DFT results

amorphous phase of In-Ga-Zn-O with 1:1:2 cation stoichiometry, Zn atom (bonded to 3 O; to 4 O without the defect; 1.82 Å from the defect) at an O vacancy (charge 0; the missing O was bonded to 3 In and 1 Zn; nearest metals In at 1.8 Å, Zn at 1.8 Å, In at 2.2 Å, In at 2.9 Å and Zn at 3.7 Å) / DFT (r2SCAN) (remark: not checked against measurements; a learned potential made the glass; with the core hole its sign may differ) / initial-state chemical shift of the Zn 1s binding energy from its mean in the defect-free film: 0.70 eV / Zn 1s binding energy shift in the initial-state approximation, relative to the same atom without the defect: 0.62 eV